First-principles data

Q: What does r2SCAN give for a Zn atom (neighbours O at 1.91, 1.91, 1.97 and 2.39 Å; nearest metal Ga at 2.84 Å; 2.69 Å from the defect) at an O vacancy (charge +2; the missing O was bonded to 1 In, 1 Ga and 1 Zn; nearest metals In at 2.2 Å, Ga at 2.4 Å, Zn at 2.7 Å, Zn at 2.8 Å and In at 3.2 Å) in amorphous InGaZnO4 (remark: not checked against measurements; a learned potential made the glass; without the cell's charged background, about 0.2 eV higher per unit of positive charge; with the core hole its sign may differ)?
A: The Zn 1s XPS binding energy shift (initial-state approximation) referenced to the mean of all Zn sites in the defect-free film is 0.69 eV and the change in the atom's initial-state Zn 1s binding energy on introducing the defect is 0.78 eV.